{"formula": "Bi2TlCs3", "sg": "Ibam, No. 72", "xc": "r2SCAN+rVV10", "gap slope with pressure [meV/GPa]": 162, "calculated gap slope with log volume [eV]": -1.64, "calculated least direct gap slope with log volume [eV]": -1.58, "hydrostatic bulk modulus [GPa]": 10.1}
{"formula": "Mn3S4", "sg": "P-1, No. 2", "xc": "r2SCAN meta-GGA", "gap slope with pressure [meV/GPa]": -77.6, "calculated gap slope with log volume [eV]": 4.11, "calculated least direct gap slope with log volume [eV]": 2.85, "log moment slope with log volume": 0.27, "hydrostatic bulk modulus [GPa]": 53.0}
{"formula": "BaCa4Se5", "sg": "C2/m", "xc": "r2SCAN+rVV10", "gap slope with pressure [meV/GPa]": -47.6, "calculated gap slope with log volume [eV]": 2.36, "calculated least direct gap slope with log volume [eV]": 1.51, "hydrostatic bulk modulus [GPa]": 49.7}
{"formula": "CaHPO4", "sg": "P1, No. 1", "xc": "r2SCAN meta-GGA", "gap slope with pressure [meV/GPa]": 69.5, "calculated gap slope with log volume [eV]": -5.52, "calculated least direct gap slope with log volume [eV]": -5.52, "hydrostatic bulk modulus [GPa]": 79.5}
{"formula": "chlorosodalite (Al3Na4Si3O12Cl)", "xc": "r2SCAN meta-GGA", "gap slope with pressure [meV/GPa]": 68.3, "calculated gap slope with log volume [eV]": -4.04, "calculated least direct gap slope with log volume [eV]": -4.04, "hydrostatic bulk modulus [GPa]": 59.2, "measured": "bulk modulus = 52 GPa (sodalite, single crystal, isothermal, pressure derivative assumed 4, static compression)"}
{"formula": "ScOI", "sg": "C2/m, No. 12", "xc": "r2SCAN+rVV10", "gap slope with pressure [meV/GPa]": 3.7, "calculated gap slope with log volume [eV]": -0.11, "calculated least direct gap slope with log volume [eV]": -1.42, "hydrostatic bulk modulus [GPa]": 29.0}
{"formula": "ReLi2Cl6", "sg": "R-3, No. 148", "xc": "r2SCAN+rVV10", "gap slope with pressure [meV/GPa]": -61.0, "calculated gap slope with log volume [eV]": 1.06, "calculated least direct gap slope with log volume [eV]": 0.86, "log moment slope with log volume": 0.06, "hydrostatic bulk modulus [GPa]": 17.5}
{"formula": "SrO", "sg": "P6_3/mmc, No. 194", "xc": "r2SCAN meta-GGA", "gap slope with pressure [meV/GPa]": 45.1, "calculated gap slope with log volume [eV]": -3.39, "calculated least direct gap slope with log volume [eV]": -3.39, "hydrostatic bulk modulus [GPa]": 75.1, "measured": "SrO (halite, Fm-3m): bulk modulus = 91 GPa (298 K, isothermal)"}
{"formula": "Ag2BaSiTeS3", "sg": "P1, No. 1", "xc": "r2SCAN+rVV10", "gap slope with pressure [meV/GPa]": -61.0, "calculated gap slope with log volume [eV]": 2.14, "calculated least direct gap slope with log volume [eV]": 2.25, "hydrostatic bulk modulus [GPa]": 35.1}
{"formula": "NbTiYO6", "sg": "P2_1/c, No. 14", "xc": "r2SCAN meta-GGA", "gap slope with pressure [meV/GPa]": -1.3, "calculated gap slope with log volume [eV]": 0.22, "calculated least direct gap slope with log volume [eV]": 0.25, "hydrostatic bulk modulus [GPa]": 160}
{"formula": "Sn2CaO5", "sg": "P-1, No. 2", "xc": "r2SCAN meta-GGA", "gap slope with pressure [meV/GPa]": 48.1, "calculated gap slope with log volume [eV]": -7.05, "calculated least direct gap slope with log volume [eV]": -7.53, "hydrostatic bulk modulus [GPa]": 147}
{"formula": "BiCoVO5", "sg": "P-1", "xc": "r2SCAN+U", "gap slope with pressure [meV/GPa]": -43.0, "calculated gap slope with log volume [eV]": 2.53, "calculated least direct gap slope with log volume [eV]": 2.57, "log moment slope with log volume": 0.01, "hydrostatic bulk modulus [GPa]": 58.8}
{"formula": "Ru2Ba5O9Cl2", "sg": "P6_3/mmc, No. 194", "xc": "r2SCAN meta-GGA", "gap slope with pressure [meV/GPa]": -11.8, "calculated gap slope with log volume [eV]": 0.67, "calculated least direct gap slope with log volume [eV]": 0.64, "log moment slope with log volume": 0.12, "hydrostatic bulk modulus [GPa]": 56.4}
{"formula": "Cu2CeBa2S5", "sg": "C2/m, No. 12", "xc": "r2SCAN meta-GGA", "gap slope with pressure [meV/GPa]": 0.6, "calculated gap slope with log volume [eV]": -0.03, "calculated least direct gap slope with log volume [eV]": -0.16, "hydrostatic bulk modulus [GPa]": 53.9}
{"formula": "CaZnAs", "sg": "C2/m", "xc": "r2SCAN meta-GGA", "gap slope with pressure [meV/GPa]": 3.5, "calculated gap slope with log volume [eV]": -0.19, "calculated least direct gap slope with log volume [eV]": 1.13, "hydrostatic bulk modulus [GPa]": 55.3}
{"formula": "Ag2Cr2O7", "sg": "C2/m", "xc": "r2SCAN meta-GGA", "gap slope with pressure [meV/GPa]": -51.4, "calculated gap slope with log volume [eV]": 2.61, "hydrostatic bulk modulus [GPa]": 50.7}
{"formula": "LiCdCoF6", "sg": "C2/c", "xc": "r2SCAN+U", "gap slope with pressure [meV/GPa]": -10.7, "calculated gap slope with log volume [eV]": 0.83, "calculated least direct gap slope with log volume [eV]": 0.66, "log moment slope with log volume": 0.01, "hydrostatic bulk modulus [GPa]": 77.5}
{"formula": "RhAuS2", "sg": "R-3m, No. 166", "xc": "r2SCAN meta-GGA", "gap slope with pressure [meV/GPa]": -3.1, "calculated gap slope with log volume [eV]": 0.33, "calculated least direct gap slope with log volume [eV]": 0.26, "hydrostatic bulk modulus [GPa]": 107}
{"formula": "Mn2MgSe3", "sg": "Immm, No. 71", "xc": "r2SCAN meta-GGA", "gap slope with pressure [meV/GPa]": -42.4, "calculated gap slope with log volume [eV]": 2.99, "calculated least direct gap slope with log volume [eV]": 3.47, "log moment slope with log volume": 0.16, "hydrostatic bulk modulus [GPa]": 70.4}
{"formula": "RhLaBa3O6", "sg": "R-3c, No. 167", "xc": "r2SCAN meta-GGA", "gap slope with pressure [meV/GPa]": 12.8, "calculated gap slope with log volume [eV]": -1.30, "calculated least direct gap slope with log volume [eV]": -1.46, "hydrostatic bulk modulus [GPa]": 102}
{"formula": "WMg3O6", "sg": "R-3, No. 148", "xc": "r2SCAN meta-GGA", "gap slope with pressure [meV/GPa]": 13.0, "calculated gap slope with log volume [eV]": -1.90, "calculated least direct gap slope with log volume [eV]": -2.21, "hydrostatic bulk modulus [GPa]": 146}
{"formula": "VO(SO4)·6H2O", "sg": "P-1, No. 2", "xc": "r2SCAN+U+rVV10", "gap slope with pressure [meV/GPa]": -23.4, "calculated gap slope with log volume [eV]": 0.58, "calculated least direct gap slope with log volume [eV]": 0.46, "log moment slope with log volume": 0.11, "hydrostatic bulk modulus [GPa]": 24.9}
{"formula": "ScFeCu2O4", "sg": "P-3m1, No. 164", "xc": "r2SCAN+U", "gap slope with pressure [meV/GPa]": 5.1, "calculated gap slope with log volume [eV]": -0.74, "calculated least direct gap slope with log volume [eV]": -0.93, "log moment slope with log volume": 0.07, "hydrostatic bulk modulus [GPa]": 145}
{"formula": "C16H16N6O8", "sg": "C2, No. 5", "xc": "r2SCAN+rVV10", "gap slope with pressure [meV/GPa]": -72.9, "calculated gap slope with log volume [eV]": 1.16, "calculated least direct gap slope with log volume [eV]": 1.18, "hydrostatic bulk modulus [GPa]": 16.0}
{"formula": "MnPdO4", "sg": "C2/m", "xc": "r2SCAN+U+rVV10", "gap slope with pressure [meV/GPa]": -36.4, "calculated gap slope with log volume [eV]": 1.61, "calculated least direct gap slope with log volume [eV]": 1.11, "log moment slope with log volume": 0.13, "hydrostatic bulk modulus [GPa]": 44.3}
{"formula": "GaAuO2", "sg": "P6_3/mmc, No. 194", "xc": "r2SCAN meta-GGA", "gap slope with pressure [meV/GPa]": 12.1, "calculated gap slope with log volume [eV]": -2.10, "calculated least direct gap slope with log volume [eV]": -4.57, "hydrostatic bulk modulus [GPa]": 173}
{"formula": "monoclinic YNa3Cl6", "xc": "r2SCAN+rVV10", "gap slope with pressure [meV/GPa]": -12.9, "calculated gap slope with log volume [eV]": 0.31, "calculated least direct gap slope with log volume [eV]": 0.61, "hydrostatic bulk modulus [GPa]": 24.4}
{"formula": "Ca2MnHfO6", "sg": "P21/c", "xc": "r2SCAN+U", "gap slope with pressure [meV/GPa]": 32.2, "calculated gap slope with log volume [eV]": -5.93, "calculated least direct gap slope with log volume [eV]": -5.75, "log moment slope with log volume": 0.46, "hydrostatic bulk modulus [GPa]": 184}
{"formula": "chalcopyrite CuAlSe2", "sg": "I-42d", "xc": "r2SCAN meta-GGA", "gap slope with pressure [meV/GPa]": 74.3, "calculated gap slope with log volume [eV]": -5.35, "calculated least direct gap slope with log volume [eV]": -5.35, "hydrostatic bulk modulus [GPa]": 72.1, "measured": "bulk modulus = 84 GPa (chalcopyrite)"}
{"formula": "SnI2", "sg": "C2/m, No. 12", "xc": "r2SCAN+rVV10", "gap slope with pressure [meV/GPa]": -108, "calculated gap slope with log volume [eV]": 1.99, "calculated least direct gap slope with log volume [eV]": 0.74, "hydrostatic bulk modulus [GPa]": 18.5}
{"formula": "RbInS2", "sg": "I4/mcm", "xc": "r2SCAN+rVV10", "gap slope with pressure [meV/GPa]": 36.8, "calculated gap slope with log volume [eV]": -1.03, "calculated least direct gap slope with log volume [eV]": -1.03, "hydrostatic bulk modulus [GPa]": 27.9}
{"formula": "Ba3Sn2MoO9", "sg": "C2/m", "xc": "r2SCAN+U", "gap slope with pressure [meV/GPa]": -1.1, "calculated gap slope with log volume [eV]": 0.17, "calculated least direct gap slope with log volume [eV]": 0.33, "log moment slope with log volume": 0.19, "hydrostatic bulk modulus [GPa]": 163}